Crystal, System, Functional, Remark, Result
amorphous InGaZnO4 (cooled at 270 K/ps), "Zn atom (neighbours O at 1.91, 1.95 and 2.00 Å; H at 1.69 Å; nearest metal Zn at 3.02 Å; 1.69 Å from the defect) at an O vacancy holding one H (charge -1; as H on metal; the missing O was bonded to 2 In and 2 Zn; nearest metals Zn at 1.7 Å, Zn at 1.9 Å, In at 2.7 Å, In at 2.7 Å and Ga at 3.2 Å)", HSE06 on r²SCAN geometries, "such values missed their lab check; a learned potential made the glass; metals trap two of the electrons, and in HSE06 such forms are almost never as stable as charge +1; includes a lasting rearrangement of the glass", C_Q (e²qQ/h) of ⁶⁷Zn -17.4 MHz; electric field gradient asymmetry parameter 0.27
amorphous oxide with a metal composition of In:Ga:Zn = 1:3:6, "Zn atom (bonded to 4 O; 3.71 Å from the defect) at an O vacancy (charge +2; the missing O was bonded to 2 Ga and 2 Zn; nearest metals Zn at 2.4 Å, Ga at 2.4 Å, Zn at 2.5 Å, Ga at 3.0 Å and Zn at 3.1 Å)", r²SCAN, such values missed their lab check; a learned potential made the glass, C_Q (e²qQ/h) of ⁶⁷Zn -12.3 MHz; electric field gradient asymmetry parameter 0.59
amorphous oxide with a metal composition of In:Ga:Zn = 5:1:6, "Zn atom (with a share of the trapped electrons; neighbours O at 1.91, 2.12 and 2.13 Å; nearest metal Zn at 2.39 Å; 4.11 Å from the defect) at interstitial H (charge -1; as a hydroxyl; nearest metals Zn at 2.3 Å, Zn at 2.4 Å, Zn at 2.8 Å, Zn at 2.8 Å and In at 2.8 Å)", HSE06 on r²SCAN geometries, "such values missed their lab check; a learned potential made the glass; it may ionize in a larger cell; metals trap two of the electrons, and in HSE06 such forms are almost never as stable as charge +1; includes a lasting rearrangement of the glass", C_Q (e²qQ/h) of ⁶⁷Zn -24.2 MHz; electric field gradient asymmetry parameter 0.32
amorphous oxide with a metal composition of In:Ga:Zn = 3:2:1, "Zn atom (bonded to 4 O; 2.65 Å from the defect) at interstitial H (charge -1; as a hydroxyl; nearest metals Ga at 2.4 Å, Zn at 2.6 Å, In at 2.7 Å, Ga at 2.8 Å and In at 2.9 Å)", HSE06 on r²SCAN geometries, "such values missed their lab check; a learned potential made the glass; it may ionize in a larger cell; metals trap two of the electrons, and in HSE06 such forms are almost never as stable as charge +1", C_Q (e²qQ/h) of ⁶⁷Zn 18.4 MHz
amorphous InZnO_x (In/Zn = 1/3), "Zn atom (bonded to 4 O; 3.27 Å from the defect) at an O vacancy holding one H (charge -1; as H on metal; the missing O was bonded to 1 In and 3 Zn; nearest metals In at 1.4 Å, Zn at 1.8 Å, Zn at 2.1 Å, Zn at 2.7 Å and Zn at 3.3 Å)", HSE06 on r²SCAN geometries, "such values missed their lab check; a learned potential made the glass; it may ionize in a larger cell; metals trap two of the electrons, and in HSE06 such forms are almost never as stable as charge +1", C_Q (e²qQ/h) of ⁶⁷Zn 20.1 MHz
amorphous oxide with a metal composition of In:Ga:Zn = 3:1:1, "Zn atom (bonded to 4 O; to 5 O without the defect; 2.58 Å from the defect) at an O vacancy holding one H (charge +1; as H on metal; the missing O was bonded to 2 In and 2 Zn; nearest metals Zn at 1.8 Å, In at 2.2 Å, Zn at 2.6 Å, In at 3.1 Å and Ga at 3.1 Å)", r²SCAN, such values missed their lab check; a learned potential made the glass, C_Q (e²qQ/h) of ⁶⁷Zn 10.9 MHz; electric field gradient asymmetry parameter 0.34
amorphous oxide with a metal composition of In:Ga:Zn = 1:1:4, "Zn atom (with a share of the trapped electrons; neighbours O at 1.98, 2.01 and 2.09 Å; nearest metal Zn at 2.57 Å; 4.43 Å from the defect) at interstitial H (charge -1; as a hydroxyl; nearest metals Zn at 2.5 Å, Zn at 2.5 Å, Zn at 2.5 Å, Zn at 2.6 Å and Zn at 3.1 Å)", HSE06 on r²SCAN geometries, "such values missed their lab check; a learned potential made the glass; metals trap two of the electrons, and in HSE06 such forms are almost never as stable as charge +1", C_Q (e²qQ/h) of ⁶⁷Zn 17.5 MHz; electric field gradient asymmetry parameter 0.61
amorphous In-Zn oxide (In:Zn = 1:5), "Zn atom (bonded to 4 O; 3.37 Å from the defect) at interstitial H (charge -1; as H on metal; nearest metals Zn at 1.6 Å, In at 2.1 Å, Zn at 2.6 Å, Zn at 3.2 Å and Zn at 3.2 Å)", LAK on r²SCAN geometries, such values missed their lab check; a learned potential made the glass; usually not the lowest form at this charge, C_Q (e²qQ/h) of ⁶⁷Zn -16.7 MHz
amorphous oxide with a metal composition of In:Ga:Zn = 2:1:2, "Zn atom (bonded to 4 O at 1.87 to 2.16 Å), quenched sample no. 4, free of defects", r²SCAN, "such values missed their lab check; a learned potential made the glass; the sign means little, as η is near 1", C_Q (e²qQ/h) of ⁶⁷Zn 26.2 MHz; electric field gradient asymmetry parameter 0.98